First-principles data

| formula | symmetry | functional | remark | ΔHf [eV per atom] |
|---|---|---|---|---|
| AsBiGaIn | R3m | PBEsol+D3(BJ) | doubtful: it includes the strain energy of another functional's geometry | 0.00 |
| ordered Mg₀.₄Cd₀.₂Zn₀.₄O | R3m | GGA-PBE | - | -1.80 |